Calculated properties

When the (001) surface of Ti5C4O (space group Immm) (15.2 Å film) is calculated with SevenNet-l3i5 (machine-learned potential), the E_surf is 3.16 J m⁻².
We ran HSE06 on the (001) surface of Ti2Ga (space group Cmcm) (6.8 Å film) (remark: doubtful: it includes the strain energy of another functional's geometry) and found that its E_surf is 2.05 J m⁻².
We ran r²SCAN on RbPdF6 (11-20) (space group R-3m, No. 166) (11.6 Å thick film) and found that its E_surf is 0.12 J m⁻².
When Co3PtNi3 (0001) (space group P63/m, No. 176) (10.2 Å thick film) is calculated with r2SCAN+rVV10 (remark: doubtful: it includes the strain energy of another functional's geometry), the E_surf is 2.40 J m⁻².
We ran r²SCAN on K2PdS2 (100) (space group Immm, No. 71) (7.2 Å thick film) and found that its E_surf is 0.86 J m⁻².
When Fe2Pd6Ag (001) (space group C2/m, No. 12) (7.6 Å thick film) is calculated with PET-OMat-S (machine-learned potential), the E_surf is 1.73 J m⁻².
When Sc5SeS5 (010) (space group P-1, No. 2) (10.9 Å thick film) is calculated with PBEsol, the E_surf is 1.60 J m⁻².
We ran r²SCAN on Heusler TiNi2Ga (110) (space group Fm-3m, No. 225) (6.2 Å thick film) and found that its E_surf is 1.86 J m⁻².